Computed values

| compound | symmetry | system | theory | remark | result | observed |
|---|---|---|---|---|---|---|
| TaScLaNaO<sub>6</sub> | Pc | - | DFT (LDA) | without LO-TO splitting | maximum zone-center phonon frequency (no LO-TO splitting) 824 cm^-1 | - |
| GaP | P63/mmc | - | DFT (r2SCAN) | - | K<sub>0</sub> 97 GPa | GaP (zincblende, F-43m): bulk modulus = 88 GPa |
| Pd4Au4Sb | I4/mmm | - | DFT-PBEsol | - | E<sub>form</sub> -0.2 eV atom⁻¹ | - |
| CuTlTe<sub>2</sub> | P-4m2 | temperature: 300, mass of: Tl, mass: 114.8 | Boltzmann equation in PET-MAD, on a structure that the potential relaxed and DFT didn't, with Tl's mass set to 114.8 | - | average κ<sub>L</sub> at 300 K (MLIP, BTE, one element's mass modified) 6.95 W m-1 K-1; largest eigenvalue of the κ<sub>l</sub> tensor at 300 K (Peierls–Boltzmann equation, machine-learned force field, mass of one species rescaled) 7.57 W m-1 K-1; lowest directional κ<sub>L</sub> at 300 K from the phonon Boltzmann transport equation using a machine-learning interatomic potential, with one element's mass modified 5.69 W m-1 K-1; ratio of maximum to minimum directional lattice thermal conductivity at 300 K from the Boltzmann transport equation with a machine learning potential and a modified atomic mass for one element 1.33; mean lattice thermal conductivity κ<sub>l</sub> at 300 K from Boltzmann transport using an ML potential, with all elements monoisotopic and one assigned a different mass 7.04 W m-1 K-1; average phonon linewidth-to-frequency ratio at 300 K from the Boltzmann transport equation using a machine-learned potential with the mass of one element altered 1.45 % | - |
| Cu14ZnSi4 | I-42d | (110) surface | DFT (r2SCAN) | - | surface energy per unit area 1.5 J/m² | - |
| Bi<sub>2</sub>PoO<sub>2</sub> | I4/mmm | - | DFT (r2SCAN) | - | G-modulus 34 GPa; Young modulus 88 GPa | - |
| BeRu<sub>2</sub>Si | Fm-3m | - | a learned potential, on a structure that the potential relaxed and DFT didn't | - | mean atomic volume of the structure optimised with a machine-learned potential and not with DFT 11.42 Å³ per atom; formation energy from a machine-learning potential on its own relaxed structure without DFT relaxation -0.531 eV atom⁻¹; MLIP energy above competing phases (MLIP-relaxed structure, no DFT relaxation) -11 meV/atom | - |
| WIn<sub>2</sub>N<sub>4</sub> | Fd-3m | - | DFT (r2SCAN) | - | G-modulus 93 GPa; Young modulus 242 GPa | - |